V7Co (space group Im-3m), titanium substitutional on vanadium (Ti_V) (next to 8 V), 1 in 28 | PBEsol | electronic DOS in a window of about ±0.4 eV centered on the Fermi energy 1.329 states/eV per atom
PtCu3 (space group I4/mmm), Li substituting for Cu (site 2 of 2), 1 in 24 | PBEsol | electronic DOS in a window of about ±0.4 eV centered on the Fermi energy 0.381 states/eV per atom
NbBC (space group P-6m2) | LDA | electronic DOS in a window of about ±0.4 eV centered on the Fermi energy 0.366 states/eV per atom
LaYAgCu (space group F-43m), calcium substitutional on yttrium (Ca_Y), 1 in 8 | r²SCAN | electronic DOS in a window of about ±0.4 eV centered on the Fermi energy 0.771 states/eV per atom
A15 V3Ge (space group Pm-3n), antimony substitutional on germanium (Sb_Ge), 1 in 8 | WC | electronic DOS in a window of about ±0.4 eV centered on the Fermi energy 1.249 states/eV per atom
Y3Ni6Al2 (space group Im-3m), hafnium substitutional on yttrium (Hf_Y), 1 in 12 | r²SCAN | electronic DOS in a window of about ±0.4 eV centered on the Fermi energy 0.620 states/eV per atom
WSi7C8 (space group Pm) | rVV10 | electronic DOS in a window of about ±0.4 eV centered on the Fermi energy 0.153 states/eV per atom
TiTaC2 (space group P4mm), lead substitutional on tantalum (Pb_Ta) (site 1 of 3), 1 in 12 | HSE06 | electronic DOS in a window of about ±0.4 eV centered on the Fermi energy 0.221 states/eV per atom